Simulation summary

Compound & Space group & Case & Theory & Remark & Result \\
\hline
Cu2BiScSe4 & I-42m & - & DFT-r2SCAN & - & median optical transition energy 3.128 eV \\
α-WB & I41/amd & +4.5% uniaxial strain along [100], other dimensions held & DFT-r2SCAN & - & nearest-neighbor distance averaged over all atoms 2.138 Å; shortest bond length from W to its first coordination sphere 2.346 Å; first-shell W bond distance (max.) 2.485 Å \\
FeHf₂Si₂ & C2/m & - & SOGGA & - & theoretical energy gap 0.00 eV \\
AgCr₄O₈Zn & F4̄3m & - & DFT-r2SCAN & - & density of states N(E) averaged over approximately EF ± 0.4 eV 0.315 states/eV per atom; spin polarisation of the electronic states near the Fermi level 99.58 %; polycrystalline shear modulus in the Voigt-Reuss-Hill approximation 46.78 GPa; polycrystalline Young's modulus (Hill) 129.7 GPa; elastic constant C11 224.2 GPa; elastic constant C12 172.4 GPa \\
La₂P₃Pd₄ & I4̄m2 & - & vdW-DF3-opt2 & - & E_f -1.10 eV per atom \\
PbS₄Te₂Zn₅ & R3 & - & DFT-PBEsol & - & E_f -0.57 eV per atom \\
AgHf₄In₃ & I4/mmm & - & DFT-r2SCAN & - & E_f -0.17 eV per atom \\
CSi₇ & Pm & 10 GPa & GFN1-xTB (tight binding) & - & average volume per atom 17.4 Å³/atom \\
C₃H₇NO₂ & P1̄ & 1 GPa & r2SCAN+D3(BJ)-ATM & - & effective mass of electrons 2.59 m₀ \\
rock-salt InAs & Fm-3m & at 4 GPa & DFT-r2SCAN & - & density of states N(E) averaged over approximately EF ± 0.2 eV 0.508 states/eV per atom; mean carrier speed at the Fermi energy 8.234 10⁵ m/s \\
Co₉CrV₂ & P4/mmm & - & DFT-PBEsol & - & elastic constant C33 445.5 GPa; elastic constant C44 222.3 GPa; Poisson's ratio from the Hill-averaged bulk and shear moduli 0.245; longitudinal wave speed cL in a polycrystal 7.506 km s⁻¹; transverse elastic wave velocity in the polycrystal 4.363 km s⁻¹; elastic-constant Debye temperature TD 662.0 K \\
yttrium bromide & Pmmn & - & DD-r2SCANH & - & theoretical Eg (direct) 6.070 eV \\
Al₄CN₂O & I4̄2m & - & MS2 & - & theoretical Eg (direct) 2.809 eV \\
CoNiZr & Cmcm & - & DFT-HSE06 & - & bulk modulus K 182 GPa \\
Ga₂InSe₂Te & - & sheet, uniaxially strained in-plane by +3%, normal to a shortest lattice vector, remaining dimensions unchanged & DFT-PBEsol & doubtful & ionization potential 5.21 eV \\
BrCa₄HP₂ & R3̄m & - & DFT-r2SCAN & - & E_f -1.40 eV per atom \\